Simulation summary

formula & symmetry & case & method & remark & ⁶⁷Zn principal hyperfine coupling constant (smallest in magnitude) [MHz] & ⁶⁷Zn HFC tensor eigenvalue of intermediate magnitude [MHz] & principal component of A(⁶⁷Zn) with the largest absolute value [MHz] \\
\hline
ZnO & - & defect pair of Al replacing Zn and a missing Zn atom (Al_Zn–v_Zn), charge 0, spin 1/2, about C1 symmetry, nucleus: Zn with 4 O at 1.94 to 2.00 Å, 2.0 Å from the atom with the most spin & HSE06 & the isotropic part lacks core polarization & -16.5 & -17.3 & -22.1 \\
InGaZnO4 & P2/m, #10 & defect pair of Hf replacing In and a missing Ga atom (Hf_In–v_Ga), Ga and Zn ordered in rows, charge -1, spin 1/2, on the In site with 6 O at a mean 2.19 Å, about C1 symmetry, nucleus: Zn with 4 O at 1.95 to 2.00 Å, 1.96 Å from the atom with the most spin, the lower in isotropic coupling's size of 2 such & HSE06 & the isotropic part lacks core polarization & -14.8 & -17.1 & -21.5 \\